DFT results

Compound; Case; Theory; Remark; Result
Cl in place of one Si atom in the top plane of the Si-terminated C54-TiSi2(111) surface; axes a < b < c, Cl relaxes off the site; RPBE on rescaled rev-vdW-DF2 geometries; "the same calculation in rev-vdW-DF2 missed its lab check on pure metals; the clean surface is partly reconstructed"; "substitutional formation energy E_f (μ_Cl from gaseous HCl minus 1/2 H2, μ_Si from bulk solid Si) -0.62 eV; energy of the impurity at this site relative to the same kind of site 4.4 Å deep (negative means more stable here) -3.30 eV"
substitutional Hf atom in the topmost atomic layer of the stepped Rh(211) surface; -; BEEF-vdW on rescaled rev-vdW-DF2 geometries; the same calculation in rev-vdW-DF2 missed its lab check on pure metals; "E_sub (Hf replacing Rh, solid Hf and Rh as references) -2.30 eV; energy of the impurity at this site relative to the same kind of site 4.5 Å deep (negative means more stable here) 0.00 eV"
N in place of one Si atom in the top plane of the Si-terminated hexagonal MoSi2(10-11) surface; N relaxes off the site; BEEF-vdW on rescaled rev-vdW-DF2 geometries; the same calculation in rev-vdW-DF2 missed its lab check on pure metals; "reaction energy of N-for-Si substitution by NH3 gas, with 3/2 H2(g) and solid Si as by-products 1.05 eV; energy of the impurity at this site relative to the same kind of site 4.5 Å deep (negative means more stable here) -2.86 eV"
substitutional Ga at a lattice site 2.2 Å below the stepped Ir(211) surface; -; rev-vdW-DF2; this method missed its lab check on pure metals; "reaction energy of Ga-for-Ir substitution by GaH3 gas, with 3/2 H2(g) and solid Ir as by-products -2.13 eV; energy of the impurity at this site relative to the same kind of site 4.6 Å deep (negative means more stable here) -0.50 eV"
Mo(100) slab with a single Pt-for-Mo substitution at 3.0 Å depth; -; r2SCAN+rVV10 on rescaled rev-vdW-DF2 geometries; the same calculation in rev-vdW-DF2 missed its lab check on pure metals; "E_sub (Pt replacing Mo, solid Pt and Mo as references) 0.45 eV; energy of the impurity at this site relative to the same kind of site 4.6 Å deep (negative means more stable here) 0.29 eV"
one W atom filling a single Zr vacancy 4.3 Å beneath the Si-terminated (021) facet of ZrSi2; axes c < a < b; rev-vdW-DF2; this method missed its lab check on pure metals; "E_sub (W replacing Zr, solid W and Zr as references) 2.33 eV; energy of the impurity at this site relative to the same kind of site 4.6 Å deep (negative means more stable here) -0.06 eV"
Ru(10-10) slab with a single In-for-Ru substitution at 4.6 Å depth; -; r2SCAN+rVV10 on rescaled rev-vdW-DF2 geometries; the same calculation in rev-vdW-DF2 missed its lab check on pure metals; reaction energy of In-for-Ru substitution by InH3 gas, with 3/2 H2(g) and solid Ru as by-products -1.07 eV
Mg in place of one Cu atom 3.7 Å below the Cu(110) surface; -; rev-vdW-DF2; this method missed its lab check on pure metals; E_sub (Mg replacing Cu, solid Mg and Cu as references) -0.08 eV
Ga in place of one Al atom in the top plane of the Al/Sc-terminated Al3Sc(111) surface; -; BEEF-vdW on rescaled rev-vdW-DF2 geometries; the same calculation in rev-vdW-DF2 missed its lab check on pure metals; "reaction energy of Ga-for-Al substitution by GaH3 gas, with 3/2 H2(g) and solid Al as by-products -1.63 eV; energy of the impurity at this site relative to the same kind of site 4.9 Å deep (negative means more stable here) -0.23 eV"
substitutional Ti on one Al site 4.0 Å below the Al-terminated Al3Ta(110) surface; -; rev-vdW-DF2; this method missed its lab check on pure metals; E_sub (Ti replacing Al, solid Ti and Al as references) 0.26 eV
Mg substituting for one Ir atom at a depth of 4.4 Å in Al/Ir-terminated IrAl(110); -; rev-vdW-DF2; this method missed its lab check on pure metals; E_sub (Mg replacing Ir, solid Mg and Ir as references) 1.85 eV
fluorine substituted for one ruthenium atom 4.2 Å beneath the CsCl-type RuSi(110) surface terminated by both ruthenium and silicon; F relaxes off the site; rev-vdW-DF2; this method missed its lab check on pure metals; substitutional formation energy E_f (μ_F from gaseous HF minus 1/2 H2, μ_Ru from bulk solid Ru) 3.94 eV